Relaxed structures from a DFT study of interstitial In near the interface of amorphous Al2O3 on amorphous InGaZn4O7

They can include metastable forms and reference structures, such as a clean host or a free molecule. Learned potentials proposed many of the starting structures, and made any amorphous part.

A periodic cell (Al52Ga11In12O155Zn44, charge +3), relaxed in r2SCAN:
274
Lattice="11 0 0 0 11 0 0 0 25.5228" pbc="T T T"
Al 3.694 1.339 0.007
Zn 2.56 6.742 0.09
O 8.652 7.74 0.23
Al 10.748 4.607 0.329
Zn 5.12 8.648 0.341
Zn 0.551 1.159 0.375
Ga 6.709 0.458 0.544
O 5.389 4.147 0.561
Zn 10.571 7.906 0.611
O 7.017 9.68 0.592
In 7.499 5.684 0.71
O 3.228 8.755 0.72
Zn 3.308 3.859 1.047
O 5.947 7.138 1.298
Zn 8.662 2.217 1.52
O 2.857 5.587 1.619
O 3.866 1.98 1.672
O 10.45 1.529 1.901
O 6.856 1.332 2.133
O 7.841 3.884 2.095
O 10.857 4.506 2.105
O 0.745 7.677 2.171
In 7.725 8.387 2.154
Zn 4.457 6.495 2.409
In 5.83 3.224 2.485
O 8.422 6.472 2.547
Zn 2.368 8.882 2.582
Zn 1.239 5.834 2.668
O 1.704 10.712 2.727
Zn 10.781 10.845 2.912
O 9.504 9.361 2.975
Ga 3.008 0.979 3.067
Zn 0.322 2.831 3.189
O 4.837 4.887 3.425
O 3.771 7.918 3.605
O 6.909 9.559 3.645
In 8.926 4.82 3.695
Zn 10.511 7.809 3.732
O 4.377 0.028 3.789
O 2.171 2.505 3.76
Zn 6.31 0.579 3.878
O 5.577 2.472 4.439
O 1.896 5.524 4.507
Zn 5.235 8.94 4.473
Ga 8.613 10.007 4.608
O 10.201 3.38 4.723
O 10.287 0.159 4.825
In 3.332 3.918 4.784
Zn 5.714 5.771 4.931
O 9.937 6.304 5.006
O 0.927 8.419 4.976
Zn 2.601 7.349 5.112
O 7.553 5.028 5.333
O 7.667 0.417 5.368
Zn 0.897 10.318 5.534
O 6.357 7.415 5.601
Zn 4.313 0.575 5.68
In 0.342 4.848 5.799
O 8.964 8.621 5.751
Zn 9.439 1.569 5.936
Ga 8.129 6.878 5.941
O 2.463 0.282 6.171
In 6.472 3.247 6.232
O 4.651 4.639 6.161
O 5.025 9.785 6.208
O 1.858 3.605 6.65
O 3.309 7.738 6.85
In 10.719 7.949 6.756
Zn 6.633 10.808 6.93
O 5.413 1.464 7.045
Zn 1.576 1.675 7.067
O 8.227 2.461 7.155
Zn 5.412 8.181 7.285
Zn 2.942 9.626 7.384
O 0.603 6.158 7.467
O 0.796 9.551 7.478
O 10.749 1.5 7.58
O 8.82 6.96 7.74
Zn 4.706 5.105 8.041
Zn 2.397 6.812 8.233
O 6.265 4.02 8.256
O 6.753 9.574 8.405
Zn 9.742 2.878 8.539
Ga 1.994 3.866 8.524
Zn 4.267 1.209 8.582
O 5.625 6.75 8.551
Zn 0.076 10.891 8.673
Zn 7.038 2.332 8.803
O 2.604 2.157 8.901
Zn 7.298 5.616 8.91
O 3.88 10.328 8.941
Zn 10.255 5.726 8.977
O 3.127 5.142 9.157
In 8.352 8.532 9.234
O 8.808 4.477 9.322
O 0.409 4 9.406
O 9.554 10.161 9.693
O 2.366 7.763 9.845
O 5.724 1.384 9.936
O 8.607 2.044 10.063
Zn 5.7 10.231 10.065
O 10.429 7.184 10.234
O 1.189 -0.001 10.274
O 7.531 7.057 10.443
Zn 5.521 7.296 10.398
In 2.861 9.627 10.697
Ga 8.585 0.381 10.819
In 2.175 1.719 10.98
Ga 1.077 7.287 11.029
Ga 8.447 3.684 11.087
Zn 3.475 5.13 11.211
O 6.622 3.923 11.311
O 4.776 8.855 11.258
O 7.233 10.283 11.277
Ga 5.441 2.488 11.362
Zn 0.434 4.399 11.363
Zn 10.818 10.024 11.427
O 3.745 3.21 11.59
Zn 8.996 6.937 11.736
O 3.492 0.332 11.825
O 9.632 4.948 11.809
O 4.942 6.147 11.935
O 1.705 5.789 12.016
O 1.195 8.82 12.042
O 9.761 0.412 12.222
O 0.751 2.671 12.161
Zn 6.485 5.323 12.727
O 9.391 8.619 12.666
O 8.454 2.643 12.824
Zn 4.747 7.839 12.974
Zn 7.76 9.588 12.996
O 5.652 1.626 13.092
Ga 10.19 2.001 13.121
Al 4.151 0.53 13.416
O 8.013 6.204 13.598
Zn 0.013 8.544 13.666
Zn 9.681 5.261 13.757
O 3.014 7.52 13.848
Zn 4.289 3.297 13.901
Ga 7.106 2.455 14.044
Al 1.998 6.075 13.953
Zn 1.609 2.649 14.114
O 6.332 8.267 14.148
O 2.7 4.436 14.192
O 0.229 6.626 14.208
O 3.249 1.651 14.346
O 10.468 3.669 14.35
O 6.178 4.092 14.29
O 4.24 9.963 14.313
O 0.24 1.231 14.383
O 7.184 10.62 14.56
O 1.232 9.573 14.826
Al 7.618 7.29 14.942
Al 2.866 8.907 14.899
Al 5.797 9.716 15.235
Al 0.359 10.959 15.491
O 7.751 1.905 15.693
O 9.107 7.776 15.807
Al 8.128 0.207 15.888
O 9.691 10.408 15.887
Al 5.88 4.743 16.01
O 4.387 5.724 15.952
O 1.849 6.032 15.999
Al 0.171 6.681 16.031
O 4.549 3.273 16.074
Al 10.691 3.711 16.062
Al 2.97 4.444 16.065
O 1.458 3.256 16.21
O 6.966 6.332 16.289
O 5.28 0.117 16.532
O 10.063 5.37 16.524
O 3.207 8.407 16.558
O 6.482 8.943 16.71
Al 4.742 1.759 16.931
Al 9.745 8.964 16.903
O 0.88 0.45 17.025
O 7.32 4.1 17.018
O 0.326 8.165 17.076
O 9.804 2.764 17.197
Al 3.49 6.539 17.294
Al 1.557 1.942 17.413
Al 8.427 5.423 17.38
Al 7.889 2.455 17.5
O 7.735 0.177 17.671
Al 6.452 7.525 17.804
Al 1.927 8.651 17.78
O 3.237 1.545 17.879
O 3.111 4.725 17.872
Al 6.094 10.32 17.963
O 6.013 2.299 18.12
O 5.028 6.618 18.359
O 7.815 6.648 18.62
O 2.426 7.192 18.596
O 9.416 9.439 18.595
O 1.011 2.907 18.808
O 2.219 10.033 18.8
Al 10.158 3.074 19.036
O 9.212 4.601 18.974
O 8.736 1.966 19.149
O 5.973 8.892 19.066
Al 8.921 0.187 19.183
Al 3.303 0.353 19.195
Al 2.317 4.109 19.255
O 5.057 0.195 19.358
Al 5.396 3.069 19.528
O 6.197 4.611 20.048
Al 8.466 5.734 20.026
Al 5.144 6.048 19.997
Al 10.006 8.506 19.957
O 3.655 3.106 20.089
O 1.2 5.251 20.088
O 0.726 8.422 20.139
O 10.684 0.238 20.192
Al 2.075 6.965 20.305
Al 1.192 10.136 20.359
O 9.614 6.92 20.544
O 7.7 10.942 20.486
Al 5.033 8.728 20.559
O 3.599 5.719 20.706
O 2.434 0.423 20.769
Al 6.073 0.463 20.878
O 3.269 8.439 20.929
O 10.619 3.059 20.95
O 5.755 2.23 21.097
O 5.916 7.216 21.131
O 9.241 9.143 21.43
Al 0.626 4.402 21.488
Al 10.802 1.414 21.587
O 5.319 10.053 21.67
Al 3.95 2.68 21.818
O 8.303 5.419 21.867
In 6.625 4.139 22.085
Al 9.04 7.476 22.14
Al 8.368 10.516 22.11
O 1.82 6.646 22.189
O 2.186 3.879 22.345
O 0.92 10.061 22.364
O 9.395 0.967 22.512
Al 3.298 5.528 22.515
Al 2.365 0.263 22.566
O 4.668 4.063 22.747
Al 2.923 8.228 22.7
O 3.89 1.22 22.791
O 6.873 0.452 22.915
O 1.117 1.582 22.886
O 10.795 5.061 22.91
O 4.221 7.088 23.023
Al 5.967 7.264 23.043
O 8.086 3.22 23.183
O 7.691 7.661 23.182
Al 9.12 4.642 23.337
O 10.378 7.723 23.264
Al 5.14 10.578 23.398
Al 10.634 9.482 23.537
O 3.297 9.89 23.478
Al 8.138 1.542 23.615
Al 0.673 6.621 23.599
O 8.889 9.925 23.809
Al 1.717 2.979 23.861
O 6.256 5.653 23.982
O 5.859 8.92 24.044
O 1.864 7.982 24.17
O 3.201 5.343 24.379
Al 4.839 4.679 24.511
Al 7.752 8.811 24.606
O 3.198 2.853 24.823
O 5.122 0.425 25.077
O 0.484 3.145 25.119
O 9.122 4.827 25.102
Al 2.141 9.583 25.053
O 0.299 9.688 25.198
O 8.111 1.417 25.329
O 0.517 6.116 25.317
O 2.232 0.38 25.376

A periodic cell (Al52Ga11In12O155Zn44, charge +2, net moment 1 μB), relaxed in r2SCAN:
274
Lattice="11 0 0 0 11 0 0 0 25.5228" pbc="T T T"
O 2.164 0.362 0.002
Al 3.609 1.385 0.08
Zn 3.555 4.412 0.097
O 5.513 3.925 0.203
O 8.566 7.787 0.18
Zn 0.56 1.357 0.318
Al 10.699 4.604 0.418
Zn 2.228 7.029 0.443
Zn 5.077 8.636 0.4
Zn 10.511 7.929 0.499
Ga 6.59 0.502 0.569
O 6.962 9.735 0.601
In 7.555 5.82 0.708
O 3.199 8.886 0.798
O 5.996 7.207 1.427
Zn 8.603 2.281 1.5
O 2.982 5.63 1.465
O 3.957 1.89 1.728
O 10.409 1.568 1.898
O 7.761 3.968 2.102
O 0.88 7.631 2.107
In 7.744 8.457 2.147
O 6.845 1.371 2.156
O 10.865 4.5 2.197
In 5.699 3.216 2.327
Zn 4.463 6.534 2.417
O 8.649 6.58 2.544
Zn 1.369 5.723 2.641
Zn 2.383 8.934 2.677
Zn 10.746 10.895 2.861
O 9.55 9.361 2.968
O 1.687 10.708 3.028
Ga 3.057 0.973 3.094
Zn 0.341 2.791 3.222
O 4.871 4.897 3.357
Zn 10.523 7.722 3.586
O 3.803 7.929 3.646
In 8.953 4.833 3.668
O 6.957 9.595 3.669
O 2.172 2.454 3.838
Zn 6.312 0.633 3.897
O 4.41 10.996 3.85
O 5.48 2.529 4.424
O 1.973 5.485 4.489
Zn 5.274 8.972 4.477
Ga 8.653 10.022 4.621
O 10.208 3.376 4.749
In 3.438 3.857 4.72
O 10.297 0.162 4.827
Zn 5.747 5.777 4.861
O 0.949 8.391 4.886
O 9.979 6.317 5.032
Zn 2.631 7.321 5.12
O 7.577 5.044 5.302
Zn 1.006 10.321 5.344
O 7.682 0.448 5.369
O 6.364 7.41 5.59
Zn 4.325 0.549 5.729
In 0.395 4.836 5.776
O 8.943 8.643 5.803
Zn 9.448 1.592 5.919
Ga 8.137 6.881 5.933
O 4.669 4.689 6.132
O 2.479 0.261 6.227
In 6.469 3.269 6.204
O 5.083 9.782 6.242
In 10.761 7.942 6.641
O 1.876 3.595 6.675
O 3.295 7.751 6.872
Zn 6.678 10.807 6.934
Zn 1.548 1.678 7.025
O 5.441 1.475 7.072
O 8.221 2.485 7.14
Zn 5.385 8.166 7.267
O 0.793 9.528 7.449
O 0.619 6.166 7.456
Zn 2.871 9.62 7.457
O 10.743 1.497 7.596
O 8.793 6.911 7.743
Zn 4.71 5.135 8.013
O 6.267 4.04 8.247
Zn 2.385 6.815 8.259
O 6.803 9.62 8.45
Zn 9.722 2.881 8.518
Ga 2.007 3.856 8.532
Zn 4.256 1.195 8.575
O 5.629 6.774 8.56
Zn 0.078 10.861 8.647
Zn 7.004 2.326 8.776
O 2.62 2.16 8.948
Zn 7.32 5.634 8.873
Zn 10.275 5.724 8.954
O 3.885 10.323 8.984
O 3.145 5.135 9.168
In 8.399 8.513 9.176
O 8.818 4.482 9.325
O 0.422 3.997 9.418
O 9.562 10.151 9.722
O 2.412 7.764 9.88
O 5.691 1.394 9.956
O 8.585 2.035 10.035
Zn 5.747 10.241 10.072
O 10.463 7.161 10.246
O 1.214 10.978 10.256
O 7.556 7.089 10.445
Zn 5.549 7.329 10.404
Ga 8.613 0.398 10.849
In 2.885 9.642 10.757
In 2.156 1.712 10.99
Ga 1.107 7.28 11.046
Ga 8.46 3.664 11.068
Zn 3.494 5.125 11.208
O 6.639 3.902 11.346
O 4.806 8.888 11.295
Ga 5.45 2.479 11.389
Zn 0.453 4.383 11.36
Zn 10.831 9.996 11.407
O 7.204 10.412 11.371
O 3.768 3.208 11.692
Zn 9.03 6.936 11.732
O 9.649 4.913 11.805
O 4.962 6.154 11.926
O 3.365 0.355 12.03
O 1.721 5.766 12.019
O 1.218 8.814 12.063
O 9.853 0.447 12.198
O 0.832 2.698 12.24
O 9.415 8.648 12.642
Zn 6.512 5.343 12.714
O 8.49 2.597 12.797
Zn 4.731 7.828 12.988
Zn 7.757 9.552 12.989
O 5.616 1.66 13.162
Ga 10.265 1.997 13.158
Al 4.189 0.475 13.541
O 8.052 6.195 13.571
Zn 9.681 5.184 13.742
Zn 0.026 8.565 13.675
Zn 4.348 3.374 13.889
O 2.998 7.454 13.857
Ga 7.154 2.491 14.025
Al 1.938 6.029 13.954
O 0.155 6.614 14.126
O 6.375 8.223 14.138
Zn 1.739 2.563 14.234
O 2.705 4.377 14.19
O 6.222 4.12 14.308
O 4.273 9.837 14.302
O 0.393 1.157 14.352
O 10.412 3.582 14.398
O 7.213 10.577 14.582
O 3.49 1.468 14.812
Al 7.653 7.245 14.939
Al 2.884 8.81 14.947
O 1.261 9.52 14.907
Al 5.841 9.635 15.237
O 7.827 1.891 15.642
Al 0.429 10.947 15.555
O 9.168 7.75 15.774
Al 8.178 0.19 15.877
O 1.712 5.967 15.882
O 9.746 10.398 15.942
O 4.511 3.379 16.05
Al 5.858 4.765 16.046
O 4.366 5.797 16.007
Al 0.053 6.679 15.963
Al 10.684 3.691 16.099
Al 2.934 4.53 16.084
O 1.466 3.258 16.213
O 6.943 6.318 16.26
Al 4.515 1.644 16.459
O 10.018 5.33 16.516
O 5.225 10.986 16.473
O 3.214 8.333 16.614
O 6.575 8.922 16.725
O 7.309 4.1 17.041
Al 9.728 8.928 16.953
O 0.947 0.546 17.052
O 0.293 8.099 17.102
O 9.812 2.734 17.259
Al 7.766 2.423 17.437
Al 8.434 5.4 17.435
Al 1.593 2.04 17.497
Al 3.61 6.517 17.47
O 7.746 0.194 17.665
O 5.951 2.149 17.807
Al 6.466 7.513 17.822
Al 1.887 8.543 17.79
O 3.315 1.54 17.893
O 3.062 4.769 17.886
Al 6.088 10.327 17.914
O 5.119 6.549 18.484
O 7.899 6.741 18.517
O 9.403 9.464 18.636
O 2.457 7.171 18.676
O 1.052 3.017 18.847
O 2.099 9.953 18.78
Al 10.19 3.133 19.028
O 5.854 8.943 19.043
O 9.197 4.642 19.056
Al 3.174 0.229 19.157
Al 8.9 0.189 19.218
O 8.612 2.025 19.178
Al 4.944 2.176 19.183
O 4.964 0.287 19.366
Al 2.434 4.251 19.411
O 3.64 2.99 20.039
Al 9.953 8.566 20.049
O 6.691 4.857 20.129
O 1.13 5.31 20.119
Al 8.267 5.793 20.066
Al 5.27 5.874 20.131
O 10.591 0.284 20.197
O 0.675 8.407 20.174
Al 1.986 6.999 20.37
Al 1.094 10.134 20.413
O 9.372 7.054 20.515
O 7.689 10.865 20.527
Al 4.989 8.63 20.571
O 2.351 0.399 20.717
O 3.631 5.519 20.651
O 5.774 2.124 20.843
O 10.56 3.012 20.894
In 7.668 3.133 20.875
Al 6.047 0.36 21.006
O 3.261 8.356 20.994
O 5.85 7.2 21.195
Al 0.603 4.327 21.457
O 9.482 9.239 21.635
Al 10.761 1.41 21.67
O 5.25 9.962 21.679
Al 4.025 2.771 21.809
O 2.257 3.744 22.088
O 8.469 5.568 22.083
O 1.851 6.644 22.166
Al 9.046 7.32 22.239
Al 8.375 10.509 22.201
O 0.854 10.171 22.335
Al 2.324 0.356 22.539
O 9.225 1.151 22.516
Al 3.313 5.379 22.536
O 3.95 1.184 22.629
O 4.754 4.108 22.781
Al 2.972 8.091 22.782
O 6.78 0.443 22.88
O 1.067 1.67 22.921
O 10.852 4.758 23.014
O 7.635 7.966 23.028
Al 5.983 7.247 23.093
O 4.222 6.866 23.174
O 10.463 7.538 23.285
O 7.553 3.375 23.441
Al 9.013 4.613 23.42
Al 10.583 9.363 23.408
Al 5.005 10.57 23.408
O 3.201 9.903 23.477
Al 7.928 1.637 23.637
Al 0.847 6.387 23.705
Al 1.637 3.304 23.834
O 8.899 10.014 23.889
Al 6.012 4.242 24.044
O 2.3 5.118 24.112
O 5.735 8.915 24.094
O 6.545 5.896 24.21
O 1.944 7.898 24.254
Al 7.684 8.91 24.588
O 3.064 2.76 24.737
Al 2.097 9.612 25.046
O 5.033 0.465 25.055
O 0.274 9.575 25.095
O 0.43 3.18 25.189
O 9.088 4.733 25.183
O 7.999 1.444 25.336
O 0.339 6.17 25.452

A periodic cell (Al52Ga11In12O155Zn44, charge +3), relaxed in HSE06:
274
Lattice="11 0 0 0 11 0 0 0 25.5228" pbc="T T T"
Al 3.64 1.369 0.049
O 5.614 3.921 0.128
Zn 3.639 4.405 0.062
O 8.57 7.766 0.145
Zn 0.599 1.358 0.329
Al 10.716 4.606 0.417
Zn 2.222 7.028 0.417
Zn 5.086 8.622 0.36
Zn 10.516 7.909 0.475
Ga 6.608 0.49 0.557
O 6.988 9.727 0.572
In 7.55 5.792 0.709
O 3.204 8.866 0.755
O 3.013 5.622 1.406
O 6.002 7.188 1.375
Zn 8.625 2.267 1.524
O 3.981 1.901 1.687
O 10.434 1.56 1.895
O 6.857 1.354 2.139
O 7.776 3.95 2.115
O 0.893 7.612 2.079
In 7.752 8.438 2.116
O 10.884 4.512 2.184
In 5.733 3.2 2.323
Zn 4.472 6.529 2.391
O 8.608 6.553 2.508
Zn 1.407 5.709 2.611
Zn 2.392 8.94 2.646
O 9.548 9.341 2.95
O 1.704 10.726 2.938
Zn 10.754 10.882 2.862
Ga 3.067 0.984 3.052
Zn 0.347 2.806 3.22
O 4.89 4.887 3.319
Zn 10.551 7.729 3.571
O 3.804 7.92 3.617
O 6.962 9.562 3.638
In 8.953 4.843 3.669
O 4.416 0.017 3.817
O 2.203 2.473 3.798
Zn 6.322 0.625 3.882
O 5.522 2.535 4.4
O 1.98 5.479 4.471
Zn 5.279 8.958 4.458
Ga 8.641 9.989 4.604
O 10.214 3.401 4.734
In 3.448 3.875 4.67
O 10.271 0.144 4.811
Zn 5.766 5.744 4.855
O 0.962 8.396 4.861
O 9.995 6.317 5
Zn 2.639 7.319 5.103
O 7.593 5.047 5.307
O 7.668 0.403 5.362
Zn 0.964 10.32 5.373
O 6.353 7.398 5.578
Zn 4.294 0.556 5.688
In 0.397 4.855 5.763
O 8.945 8.612 5.787
Zn 9.422 1.566 5.926
Ga 8.12 6.872 5.943
O 4.662 4.662 6.098
O 2.447 0.296 6.186
In 6.452 3.241 6.205
O 5.006 9.758 6.215
In 10.759 7.931 6.599
O 1.839 3.633 6.69
O 3.269 7.708 6.878
Zn 6.615 10.792 6.908
O 5.402 1.46 7.037
Zn 1.549 1.716 7.026
O 8.192 2.461 7.147
Zn 5.388 8.139 7.253
Zn 2.925 9.623 7.333
O 0.794 9.514 7.387
O 0.546 6.18 7.468
O 10.73 1.505 7.577
O 8.74 6.898 7.758
Zn 4.676 5.128 7.983
O 6.231 4.023 8.217
Zn 2.319 6.838 8.278
O 6.773 9.575 8.397
Zn 9.708 2.876 8.528
Ga 1.973 3.878 8.545
Zn 4.241 1.213 8.569
O 5.612 6.744 8.555
Zn 0.066 10.842 8.561
Zn 6.996 2.351 8.801
O 2.589 2.174 8.927
Zn 7.294 5.602 8.855
O 3.872 10.315 8.904
Zn 10.211 5.747 9.008
O 3.112 5.167 9.15
In 8.331 8.484 9.19
O 0.396 4.039 9.431
O 8.777 4.448 9.359
O 9.57 10.102 9.649
O 5.697 1.361 9.936
O 2.195 7.787 9.904
Zn 5.686 10.2 10.015
O 8.599 2.001 10.068
O 1.223 10.989 10.182
O 10.304 7.14 10.396
Zn 5.524 7.255 10.412
O 7.51 7.076 10.463
In 2.867 9.611 10.625
Ga 8.576 0.315 10.732
In 2.167 1.708 10.985
Ga 8.427 3.626 11.104
Ga 0.976 7.264 11.134
Zn 3.44 5.108 11.21
O 4.733 8.825 11.218
O 7.233 10.236 11.222
O 6.606 3.825 11.328
Zn 10.913 10.11 11.3
Ga 5.4 2.421 11.389
Zn 0.407 4.333 11.393
O 3.712 3.179 11.574
O 3.423 0.271 11.822
Zn 8.864 6.884 11.836
O 9.611 4.847 11.852
O 4.907 6.124 11.949
O 0.649 2.552 12.144
O 1.662 5.759 12.059
O 0.958 8.79 12.144
O 9.671 0.223 12.223
Zn 6.401 5.207 12.726
O 8.436 2.531 12.88
Zn 4.709 7.843 12.969
Zn 7.676 9.748 12.994
O 5.587 1.553 13.114
Ga 10.13 1.827 13.1
Al 4.044 0.517 13.421
O 8.973 8.343 13.393
O 7.954 6.031 13.578
Zn 9.681 5.17 13.776
Zn 10.878 8.549 13.769
O 2.975 7.537 13.862
Zn 4.22 3.244 13.964
Al 1.992 6.067 13.996
Ga 7.072 2.331 14.095
O 6.289 8.399 14.057
O 3.094 1.662 14.244
Zn 1.459 2.673 14.171
O 2.66 4.426 14.24
O 6.128 3.982 14.278
O 0.227 6.613 14.305
O 0.107 1.167 14.444
O 4.173 10.004 14.377
O 10.522 3.661 14.46
Al 7.731 7.46 14.634
O 7.169 10.737 14.619
Al 2.825 8.905 14.945
O 1.19 9.575 14.903
Al 5.769 9.782 15.23
Al 0.313 10.942 15.597
O 7.826 1.916 15.779
Al 5.904 4.827 15.91
Al 8.11 0.19 16.017
O 4.362 5.687 15.978
O 6.829 6.484 15.999
O 9.65 10.298 15.971
O 4.522 3.233 16.079
Al 2.988 4.403 16.122
O 1.904 6.014 16.071
Al 0.27 6.648 16.12
O 8.998 7.572 16.059
Al 10.727 3.761 16.166
O 1.464 3.259 16.298
O 5.33 0.203 16.567
O 3.196 8.388 16.589
O 10.134 5.394 16.655
O 6.398 8.984 16.691
O 7.471 4.328 16.824
Al 8.363 5.908 16.866
Al 4.827 1.822 17.048
Al 9.724 8.869 17.005
O 0.821 0.547 17.097
O 0.343 8.153 17.108
O 9.816 2.885 17.35
Al 3.472 6.484 17.342
Al 7.948 2.721 17.421
Al 1.632 1.974 17.509
Al 6.362 7.542 17.738
O 7.749 0.054 17.768
Al 1.951 8.63 17.825
O 3.293 1.538 17.927
O 3.131 4.688 17.933
Al 6.082 10.31 17.973
O 6.178 2.481 18.095
O 5.012 6.593 18.384
O 7.78 6.606 18.41
O 2.411 7.163 18.635
O 9.452 9.369 18.671
O 2.263 10.027 18.825
O 1.131 2.906 18.943
O 5.928 8.871 19.047
Al 10.306 2.993 19.102
Al 8.943 0.061 19.218
O 8.815 1.861 19.225
O 5.109 0.239 19.348
Al 3.343 0.371 19.253
Al 2.519 4.184 19.457
Al 5.66 3.137 19.628
O 9.106 4.29 19.636
O 6.434 4.723 20
Al 8.155 5.718 19.957
Al 5.173 5.973 20.025
O 3.953 3.035 20.142
O 1.14 5.219 20.12
Al 10.024 8.511 20.077
O 10.666 0.172 20.176
O 0.749 8.401 20.197
Al 2.042 6.941 20.343
Al 1.192 10.141 20.337
O 9.258 7.03 20.417
O 7.748 10.738 20.54
O 3.583 5.552 20.625
Al 5.045 8.662 20.559
O 2.397 0.438 20.775
Al 6.122 0.374 20.863
O 6.351 2.15 20.926
O 10.617 2.815 21.03
In 8.315 2.88 21.04
O 3.327 8.335 20.983
O 5.875 7.169 21.146
Al 0.601 4.245 21.455
O 5.311 10.001 21.645
O 9.541 9.17 21.659
Al 10.91 1.129 21.762
Al 3.901 2.793 21.931
O 2.274 3.704 22.065
O 8.435 5.526 22.057
O 1.883 6.63 22.142
Al 9.032 7.274 22.169
Al 8.334 10.376 22.197
O 0.775 10.326 22.34
O 9.197 1.137 22.403
Al 3.329 5.396 22.528
Al 2.394 0.356 22.585
O 4.038 1.184 22.62
O 4.765 4.111 22.773
Al 3.023 8.072 22.754
O 6.837 0.349 22.95
O 1.15 1.665 23.011
O 10.853 4.74 22.988
O 7.652 8.008 22.957
Al 6.024 7.225 23.05
O 4.266 6.845 23.158
O 10.459 7.477 23.233
O 7.717 3.296 23.259
Al 9.038 4.677 23.445
Al 10.584 9.314 23.379
O 3.221 9.892 23.432
Al 5.09 10.571 23.371
Al 7.98 1.53 23.656
Al 0.867 6.372 23.667
Al 1.655 3.298 23.867
O 8.934 10.015 23.884
Al 6.086 4.22 23.959
O 2.313 5.096 24.072
O 6.647 5.859 24.123
O 5.76 8.881 24.065
O 1.966 7.887 24.2
Al 7.699 8.9 24.571
O 3.124 2.759 24.7
O 5.056 0.438 25.041
Al 2.112 9.597 25.011
O 0.295 9.528 25.052
O 0.466 3.188 25.211
O 9.093 4.715 25.194
O 8.011 1.468 25.346
O 0.353 6.158 25.41
O 2.191 0.354 25.473
